Simulation summary

According to DD-PBE0 on HSE06 geometries, a Sc-for-Mg substitution neighboring a Ti-for-Mg substitution in rock-salt magnesium monoxide (spin-3/2 center with charge 0 and roughly C_2v symmetry) has a total magnesium spin population of 0.12 electrons, a total oxygen spin population of 0.44 electrons, a total scandium spin population of 0.46 electrons and a total titanium spin population of 1.98 electrons.